First-principles data

When a freestanding (111)-oriented Hf0.5Zr0.5O2 thin film 3 cation layers thick, cut from the ferroelectric orthorhombic Pca2_1 phase (polar axis along c, alternating Hf and Zr planes, 4 H2O adsorbed per 45 Å² surface cell on each side) is calculated with HSE06 on r2SCAN+rVV10 geometries (remark: the same calculation in r2SCAN+rVV10 missed its lab check; includes the effect of the field from its faces' net charge), the ΔE_ads per H2O vs. the bare slab (exothermic if negative) is -0.988 eV.

We ran r2SCAN on r2SCAN+rVV10 geometries on a freestanding (001)-oriented HfO2 thin film 8 cation layers thick, cut from the ferroelectric orthorhombic Pca2_1 phase (P along [001], double-sided H2O adsorption (2 per face) with 1 H⁺ removed at P+ and re-adsorbed at P−, all per 26 Å² cell) (remark: not checked against measurements; rough, as the bare film leaves this phase) and found that its ΔE_ads per cell for H2O on the clean film (negative for exothermic adsorption) is -5.657 eV.

We ran one-shot HSE06 on r2SCAN+rVV10 orbitals and geometries on a freestanding (001)-oriented ZrO2 thin film 2 cation layers thick, cut from the ferroelectric orthorhombic Pca2_1 phase (polar axis along c, 1×2 cell, 1 O²⁻ moved from the negative to the positive face per 53 Å² cell, face polarity as cut) (remark: not checked against measurements; the film left that phase as it relaxed, and what it became depends on the search; rough, as the bare film leaves this phase) and found that its formation energy per surface charge pair, referenced to the bare film (negative values are favorable) is 0.295 eV.